Computed values

Crystal & Case & Functional & Remark & Adsorption energy ΔE_ads of the unreacted species (more negative = more strongly bound) [eV] & net energy change from isolated reactants to isolated products [eV] & Reaction energy from separated reactants to adsorbed products [eV] & Desorption energy of the gas-phase product [eV] \\
\hline
α-cristobalite SiO₂(101) surface with 4.9 single silanols/nm² & etch step (*O)SiCl3 + HF(g) → *OH + SiCl3F(g) (HF breaking the last Si-O back bond; once the site has reacted with 2 HCl), cell area 1.63 nm² & RPBE//r2SCAN+rVV10 & not checked against measurements & -0.21 & -0.69 & -0.40 & -0.29 \\